{"formula": "diamond-cubic Ge", "sg": "Fd-3m", "case": "N on Ge's site next to interstitial O, at the measured lattice, charge -1, atom: Ge with 1 O at 1.77 Å, 1 N at 1.90 Å and 2 Ge at 2.44 to 2.53 Å, 1.8 Å from the defect", "xc": "HSE06 ΔSCF on r²SCAN geometries", "remark": "such values missed their lab check; one k-point can split like atoms by about 0.3 eV; it made Ge-O's shifts about four times too small", "Ge 2p core-level shift relative to the perfect crystal [eV]": 0.48}